{"formula": "film of R-3m ScAlCO(01-12) on R-3 TiNb3O6(11-20)", "xc": "r²SCAN+rVV10 with HSE06 band edges", "valence offset (film less substrate) [eV]": 0.94, "conduction offset (film less substrate) [eV]": 0.76}
{"formula": "film of I-42d CdSnAs2(100) on F-43m CdS(100), coincidence cell 2", "xc": "r²SCAN+rVV10 with HSE06 band edges", "remark": "not checked against measurements", "valence offset (film less substrate) [eV]": 1.15, "conduction offset (film less substrate) [eV]": -0.77}
{"formula": "P63/mmc MoS2(0001) on Fd-3m MgAl2O4(111)", "xc": "r²SCAN+rVV10 with HSE06 band edges", "valence offset (film less substrate) [eV]": 0.42, "conduction offset (film less substrate) [eV]": -5.41}
{"formula": "film of P2_1/c TaON(100) on I4/mmm Ba2ZrS4(001)", "xc": "r²SCAN+rVV10 with HSE06 band edges", "valence offset (film less substrate) [eV]": -1.37, "conduction offset (film less substrate) [eV]": 0.34}